Calculated properties

Mg segregated to the Σ3 (111)[1-10] symmetric tilt GB in body-centred cubic Mo, taking the place of molybdenum atoms, 5.82 solute atoms per square nanometre
functional: LAK + Landauer transport
remark: the same calculation in r2SCAN missed its lab check on pure metals' clean boundaries; may not be converged
specific resistance added to the clean boundary's: 0.937 fΩ m²
specific resistance: 1.74 fΩ m²
mean electron reflection probability: 66.9 %
Landauer conductance per area: 0.3838 ×10¹⁵ S/m²

Ru at the Σ5 [001] symmetric tilt grain boundary with (310) boundary plane in fcc Cu, taking the place of copper atoms, 1.24 solute atoms per square nanometre
functional: LDA + Landauer transport
remark: the same calculation in r2SCAN missed its lab check on pure metals' clean boundaries; what a magnetic solute adds depends strongly on the functional; the functionals differ on the solute's moment; may not be converged; its magnetic state is unsure
specific resistance added to the clean boundary's: 0.163 fΩ m²
specific resistance: 0.312 fΩ m²
mean electron reflection probability: 26.3 %
Landauer conductance per area: 0.8456 ×10¹⁵ S/m²